First-principles data

trigonal SiC in P3m1, trigonal, -1% uniaxial strain along [1-100] by DFT (PBEsol) → strong-absorption onset (α = 10 μm⁻¹) 4.480 eV, optical reflectance for 589 nm light 22.94 %, refractive index at a wavelength of 589 nm 2.839, extinction coefficient κ (λ = 589 nm) 0.000, refractive index at a wavelength of 193 nm 3.998, extinction coefficient κ (λ = 193 nm) 2.022; vs experimental value: unstrained SiC (wurtzite, P63mc): refractive index 2.648 (at 589.5 nm)
tetragonal LiLuCl4 in I41/a, tetragonal by HSE06 hybrid DFT → strong-absorption onset (α = 10 μm⁻¹) 6.606 eV, optical reflectance for 589 nm light 8.872 %, refractive index at a wavelength of 589 nm 1.849, extinction coefficient κ (λ = 589 nm) 0.000, refractive index at a wavelength of 193 nm 2.396, extinction coefficient κ (λ = 193 nm) 0.052
SnGe2SiSe8 in P-4 by HSE06 hybrid DFT → strong-absorption onset (α = 10 μm⁻¹) 2.875 eV, optical reflectance for 589 nm light 25.63 %, refractive index at a wavelength of 589 nm 3.050, extinction coefficient κ (λ = 589 nm) 0.000, refractive index at a wavelength of 193 nm 1.952, extinction coefficient κ (λ = 193 nm) 2.119
YScC3N6 in Cm by PBE0 → strong-absorption onset (α = 10 μm⁻¹) 4.968 eV, optical reflectance for 589 nm light 13.09 %, refractive index at a wavelength of 589 nm 2.134, extinction coefficient κ (λ = 589 nm) 0.000, refractive index at a wavelength of 193 nm 2.533, extinction coefficient κ (λ = 193 nm) 0.988
rhombohedral BaNiCl6 in R-3m, rhombohedral by WC → strong-absorption onset (α = 10 μm⁻¹) 0.854 eV, optical reflectance for 589 nm light 22.02 %, refractive index at a wavelength of 589 nm 1.461, extinction coefficient κ (λ = 589 nm) 1.199, refractive index at a wavelength of 193 nm 2.148, extinction coefficient κ (λ = 193 nm) 0.454
CaAgSb in Pnma, +1% biaxial strain in the (001) plane by HSE06 hybrid DFT → strong-absorption onset (α = 10 μm⁻¹) 1.832 eV, optical reflectance for 589 nm light 40.34 %, refractive index at a wavelength of 589 nm 4.323, extinction coefficient κ (λ = 589 nm) 0.804, refractive index at a wavelength of 193 nm 1.157, extinction coefficient κ (λ = 193 nm) 1.752
orthorhombic HfGeO4 in Cmmm, orthorhombic, -2.4% biaxial strain in the (100) plane by r²SCANh → strong-absorption onset (α = 10 μm⁻¹) 6.404 eV, optical reflectance for 589 nm light 11.12 %, refractive index at a wavelength of 589 nm 2.001, extinction coefficient κ (λ = 589 nm) 0.000, refractive index at a wavelength of 193 nm 2.419, extinction coefficient κ (λ = 193 nm) 0.154
tetragonal Sb2Te3 in I41md, tetragonal, on the lattice of In2Te3 by r2SCAN meta-GGA → strong-absorption onset (α = 10 μm⁻¹) 0.765 eV, optical reflectance for 589 nm light 40.14 %, refractive index at a wavelength of 589 nm 3.190, extinction coefficient κ (λ = 589 nm) 1.939, refractive index at a wavelength of 193 nm 1.051, extinction coefficient κ (λ = 193 nm) 1.452; vs experimental value: unstrained Sb2Te3 (trigonal, R-3m): refractive index 9
chalcopyrite MgSiP2 in I-42d, tetragonal, -0.5% uniaxial strain along [100] by DD-PBE0 → strong-absorption onset (α = 10 μm⁻¹) 3.367 eV, optical reflectance for 589 nm light 25.50 %, refractive index at a wavelength of 589 nm 3.040, extinction coefficient κ (λ = 589 nm) 0.000, refractive index at a wavelength of 193 nm 1.911, extinction coefficient κ (λ = 193 nm) 2.658
tetragonal SrSnO3 in P4/mbm, tetragonal, on the lattice of CaSnO3 by DFT (PBEsol) → strong-absorption onset (α = 10 μm⁻¹) 3.975 eV, optical reflectance for 589 nm light 13.31 %, refractive index at a wavelength of 589 nm 2.149, extinction coefficient κ (λ = 589 nm) 0.000, refractive index at a wavelength of 193 nm 2.629, extinction coefficient κ (λ = 193 nm) 0.661
post-perovskite MgGeO3 in Cmcm by HSE06 hybrid DFT → strong-absorption onset (α = 10 μm⁻¹) 6.040 eV, optical reflectance for 589 nm light 8.830 %, refractive index at a wavelength of 589 nm 1.846, extinction coefficient κ (λ = 589 nm) 0.000, refractive index at a wavelength of 193 nm 2.086, extinction coefficient κ (λ = 193 nm) 0.201; vs experimental value: MgGeO3 (phase not stated): refractive index 1.759 (at 589 nm, greatest principal value)
trigonal Hf2ZrS5Se in P3m1, trigonal by r²SCAN+rVV10 → strong-absorption onset (α = 10 μm⁻¹) 2.036 eV, optical reflectance for 589 nm light 37.35 %, refractive index at a wavelength of 589 nm 4.035, extinction coefficient κ (λ = 589 nm) 0.642, refractive index at a wavelength of 193 nm 2.378, extinction coefficient κ (λ = 193 nm) 1.850